Simulation summary

DFT-PBEsol predicts that a Ga_{Zn} center in ordered Zn2Sn0.5Si0.5O4 (space group I-4) (1 in 8) has a lattice constant a of 7.163 Å, a lattice constant c of 6.779 Å, a mean distance from the doped site to its 4 nearest neighbours of 1.879 Å and a change in volume per atom of 0.921 %.
DFT-PBE gives a Si_{As} center in GaAs (1 in 16) a lattice constant a of 5.738 Å, a mean distance from the doped site to its 4 nearest neighbours of 2.410 Å and a change in volume per atom of -0.322 %.
DFT (LDA) gives TiMoSi2 (space group Pmm2) a lattice constant a of 3.080 Å, a lattice constant b of 3.961 Å and a lattice constant c of 4.609 Å.
DFT-r2SCAN predicts that Mg3In2SiO8 (space group P1) has a lattice constant a of 3.277 Å, a lattice constant b of 5.799 Å and a lattice constant c of 8.551 Å.
DFT-PBEsol gives zincblende Sn0.5Ge0.5 a lattice constant a of 6.114 Å, a density of 5.562 g/cm³, a mean distance to the nearest neighbour of 2.647 Å and a mean distance from Sn to its 4 nearest neighbours of 2.647 Å.
DFT-r2SCAN predicts that a Mg_{In} center (site 1 of 2) in InGaAlSb3 (space group P1) (1 in 4) has a lattice constant a of 4.348 Å, a lattice constant b of 7.316 Å, a lattice constant c of 11.84 Å, a mean distance from the doped site to its 4 nearest neighbours of 2.777 Å and a change in volume per atom of -0.788 %.
DFT-r2SCAN predicts that a P_{Ge} center (next to 3 Ge and 1 Si) in ordered Ge0.25Si0.75 (space group P21/m) (25% P) has a lattice constant a of 6.669 Å, a lattice constant b of 3.886 Å, a lattice constant c of 12.61 Å, a mean distance from the doped site to its 4 nearest neighbours of 2.370 Å and a change in volume per atom of -1.348 %.
DFT-PBEsol gives HfZr5N6 (space group Pmmm) a lattice constant a of 3.210 Å, a lattice constant b of 4.538 Å and a lattice constant c of 9.651 Å.
DFT-PBEsol predicts that CdZnSnO4 (space group Imma) has a lattice constant a of 6.171 Å, a lattice constant b of 6.414 Å, a lattice constant c of 9.070 Å, a density of 6.670 g/cm³, a mean distance to the nearest neighbour of 2.055 Å and a mean distance from Cd to its 6 nearest neighbours of 2.276 Å.
DFT-PBEsol predicts that a thin (0001)-oriented layer of Sb (about 15 Å thick) has a lattice constant a of 4.314 Å, a mean distance to the nearest neighbour of 2.921 Å and a height between the outermost atoms of 12.68 Å.
DFT-PBE predicts that ZnO (space group F-43m) has a lattice constant a of 4.628 Å. In experiments on it, a = 4.47 Å (zinc-blende).
DFT-PBEsol predicts that a Cr_{Mn} center (site 2 of 2) in Ca2Mn3O8 (space group C2/m) (1 in 6) has a lattice constant a of 10.96 Å, a lattice constant b of 5.860 Å, a lattice constant c of 4.906 Å, a mean distance from the doped site to its 6 nearest neighbours of 1.930 Å and a change in volume per atom of 0.354 %.